Calculated properties

Compound; Case; Method; Remark; Core-level Zn 2p3/2 binding-energy shift (relative to the substrate's own line) [eV]
amorphous InGaZnO₄ surface at a coverage of 6.9 OH per nm²; "surface Zn atom (bonded to 4 O; 2.5 Å below the adsorbate-free surface's top heavy atom) beside intact adsorbed InCl3, areal coverage of 0.86 per square nanometer"; HSE06 ΔSCF on r2SCAN+rVV10 geometries; "its lab check passed, but had no case like this; one small patch, and a learned potential made the glass; the surface is metastable, as it has a lower form; partly dissociated, with a bond stretched by over 18%; a bond of the surface opens"; 0.17